[LC-ωPBE-D3(BJ)/SMD//B3LYP-D4 with no outer waters] aqueous conversion of [Ag(C3H4N2)(H2O)2]⁺ (T-shaped, singlet, ligand bound by 1 ring N, protonated at ring N) to [Ag(C3H4N2)(H2O)]⁺ (linear, singlet, ligand bound by 1 ring N, protonated at ring N), balanced by liquid water; ligand, in any protonation state: imidazole (remark: not checked against measurements): standard Gibbs energy change at 25 °C = -10.7 kJ/mol
[r2SCAN-D4/SMD//B3LYP-D4 with no outer waters] aqueous conversion of [RuF(OH)2(H2O)3]⁺ (octahedral, triplet) to [RuOF(H2O)4]⁺ (octahedral, triplet), water gained or lost referenced to the liquid (remark: not checked against measurements): standard Gibbs energy change at 25 °C = 11.9 kJ/mol
[ωB97M-V/SMD//B3LYP-D4 with no outer waters] aqueous conversion of [Cu(C10H12N2O8)]²⁻ (distorted octahedral, doublet, ligand bound by 2 amine N and 4 carboxyl O) to [Cu(C10H12N2O8)(H2O)]²⁻ (octahedral, doublet, ligand bound by 2 amine N and 3 carboxyl O), balanced by liquid water; ligand, in any protonation state: ethylenediaminetetraacetate (remark: not checked against measurements): standard Gibbs energy change at 25 °C = 14.4 kJ/mol
[ωB97M-V/SMD//B3LYP-D4 with 12 explicit outer waters and a learned potential's vibrations] aqueous conversion of [MoF(OH)4(H2O)]⁻ (octahedral, triplet) to [MoF(OH)4]⁻ (trigonal bipyramidal, triplet), water gained or lost referenced to the liquid (remark: not checked against measurements; unsure by about 10 kJ/mol): standard Gibbs energy change at 25 °C = 10.0 kJ/mol
[LC-ωPBE-D3(BJ)/SMD//B3LYP-D4 with no outer waters] aqueous conversion of [ReO2(O2)(OH)(H2O)] (roughly octahedral, singlet, ligand bound by 2 O) to [ReO3(HO2)] (tetrahedral, singlet, ligand bound by 1 O, protonated at O), balanced by liquid water; ligand, in any protonation state: peroxide (remark: not checked against measurements): standard Gibbs energy change at 25 °C = -7.6 kJ/mol
[PBE0-D3(BJ)/SMD//B3LYP-D4 with no outer waters] aqueous conversion of [Cu(C3H10N2)(H2O)]⁺ (distorted trigonal planar, singlet, ligand bound by 2 amine N) to [Cu(C3H10N2)(H2O)2]⁺ (tetrahedral, singlet, ligand bound by 2 amine N), balanced by liquid water; ligand, in any protonation state: 1,3-diaminopropane (remark: not checked against measurements): standard Gibbs energy change at 25 °C = 9.1 kJ/mol
[PBE0-D3(BJ)/SMD//B3LYP-D4 with no outer waters] the aqueous conversion of [Sn(C2H3O2)(OH)3(H2O)2] (distorted octahedral, singlet, ligand bound by 1 carboxyl O) to [Sn(C2H4O2)(OH)4] (trigonal bipyramidal, singlet, ligand bound by 1 carboxyl O, protonated at carboxyl O), balanced by liquid water; ligand, in any protonation state: acetate (remark: not checked against measurements): standard Gibbs energy change at 25 °C = 9.0 kJ/mol
[LC-ωPBE-D3(BJ)/SMD//B3LYP-D4 with no outer waters] aqueous conversion of [Co(CH2N5)(OH)(H2O)3] (trigonal bipyramidal, quartet, ligand bound by 1 ring N) to [Co(CH2N5)(OH)(H2O)2] (tetrahedral, quartet, ligand bound by 1 ring N), balanced by liquid water; ligand, in any protonation state: 5-aminotetrazolate (remark: not checked against measurements): standard Gibbs energy change at 25 °C = -4.1 kJ/mol
[r2SCAN-D4/SMD//B3LYP-D4 with no outer waters] the aqueous conversion of [Pb(C3H4N2)(H2O)3]²⁺ (distorted seesaw, singlet, ligand bound by 1 ring N, protonated at ring N) to [Pb(C3H4N2)(H2O)2]²⁺ (trigonal pyramidal, singlet, ligand bound by 1 ring N, protonated at ring N), balanced by liquid water; ligand, in any protonation state: imidazole (remark: not checked against measurements): standard Gibbs energy change at 25 °C = 7.0 kJ/mol
[PBE0-D3(BJ)/SMD//B3LYP-D4 with no outer waters] aqueous conversion of [Al(HSO3)(OH)(H2O)4]⁺ (octahedral, singlet, ligand bound by 1 O, protonated at O) to [Al(SO3)(H2O)4]⁺ (octahedral, singlet, ligand bound by 2 O), balanced by liquid water; ligand, in any protonation state: sulfite (remark: not checked against measurements): standard Gibbs energy change at 25 °C = 7.3 kJ/mol
[PBE0-D3(BJ)/SMD//B3LYP-D4 with no outer waters] the aqueous conversion of [Co(CO3)(H2O)4] (distorted octahedral, quartet, ligand bound by 2 O) to [Co(CO3)(H2O)5] (octahedral, quartet, ligand bound by 1 O), balanced by liquid water; ligand, in any protonation state: carbonate (remark: not checked against measurements): standard Gibbs energy change at 25 °C = 11.6 kJ/mol
[LC-ωPBE-D3(BJ)/SMD//B3LYP-D4 with no outer waters] aqueous conversion of [Ru(C6H6NO6)(H2O)2] (octahedral, doublet, ligand bound by 1 amine N and 3 carboxyl O) to [Ru(C6H6NO6)(H2O)3] (octahedral, doublet, ligand bound by 1 amine N and 2 carboxyl O), balanced by liquid water; ligand, in any protonation state: nitrilotriacetate (remark: not checked against measurements): standard Gibbs energy change at 25 °C = 37.5 kJ/mol